Calculated properties

Q: What does RPBE ΔSCF on r2SCAN+rVV10 geometries give for a W atom (in Cl4W; bonded to 4 Cl, and to Si and Ni of the surface) of reacted WCl5 (split into Cl4W (on Ni and Si) and Cl (on Si)) on bare (010) surface of NiSi (space group Pnma, b < a and b < c) (adsorbed at a surface density of 0.89 × 10¹⁴ per cm²) (remark: not checked against measurements; the thin slab distorts; the surface is metastable, as it has a lower form; other products may be lower; about the mean of a spin-split line; less sure for a transition metal in a compound)?
A: The core-level W 4f7/2 binding-energy shift (relative to W bonded to 6 F in gaseous WF6, after adding the adsorbate-free surface's work function) is -8.76 eV.